Calculated properties

Compound; Case; Theory; Remark; Segregation energy from substitutional solution in bulk iridium (negative when the solute is bound) [eV]
Al at a Σ = 5 (001) twist boundary in fcc Ir; substitutional at the most open Ir site, one solute per 0.74 nm²; r2SCAN meta-GGA; this method missed its lab check; -0.04